{"formula": "B₂PbS₆Zr", "sg": "#148", "xc": "TASK", "hole mass (harmonic mean over directions) [m_e]": 0.701}
{"formula": "Hf₈Pd", "sg": "#139", "xc": "BLYP", "density of states within about 0.2 eV of the Fermi level [states/eV per atom]": 1.154}
{"formula": "InN", "sg": "P-6m2", "xc": "vdW-DF2", "density of states within about 0.2 eV of the Fermi level [states/eV per atom]": 0.319, "mean Fermi velocity [10⁵ m/s]": 3.619}
{"formula": "SiW", "sg": "#198", "xc": "PBEsol", "density of states within about 0.2 eV of the Fermi level [states/eV per atom]": 0.574, "shear modulus (Hill average) [GPa]": 144.8, "Young's modulus (Hill average) [GPa]": 364.4, "elastic constant C11 [GPa]": 447.6, "elastic constant C12 [GPa]": 153.6, "elastic constant C44 [GPa]": 143.3}